Calculated properties

1. cotunnite (lead(II) chloride) (#62), (110) surface, thickness t = 3.6 Å: HSEsol calculated energy band gap 4.3 eV [expt.: bulk PbCl2 (orthorhombic, Pnma): band gap 4.88 eV (298 K)]
2. TiRu2Ge, (110) film, about 8 Å thick, with Si for the outermost Ge: DFT-HSE06 calculated energy band gap 0.0 eV
3. Sc6Se5S(010) (#12), thickness t = 17.1 Å: DFT-HSE06 calculated energy band gap 0.0 eV
4. ordered Ba0.5Sr0.5RuO3(100) (#121), thickness t = 8.3 Å: DFT-PBEsol calculated energy band gap 0.0 eV